Simulation summary

When Nb6PtAg (space group Pm-3) is calculated with DFT (LDA), the DOS near E$_F$ (about ±0.4 eV) is 1.075 states/eV per atom. We ran vdW-DF-cx on Cl4 F4 Ge2 Sn1 (space group C2/m, No. 12) and found that its atomic volume is 20.7 Å³ per atom.